## Ba2SrCaC4O12 [Pm]
r²SCAN+rVV10 results
energy of mixing from BaCaC2O6 and BaSrC2O6 in the P21/m structure: 3.714 meV/atom